First-principles data

r²SCAN run on Gd2Mn2O7(111) surface in Fd-3m (remark: may be polar) finished: surface energy = 1.33 J m⁻²
r²SCAN run on AcBe2O5Sm(021) surface in C2 finished: surface energy = 1.23 J m⁻²
r²SCAN run on Ca2O8Ti3(10-11) surface in R-3m finished: surface energy = 1.00 J m⁻²
r2SCAN+rVV10 run on PbTb5Te5 in C2/m, (101) surface finished: surface energy = 0.64 J m⁻²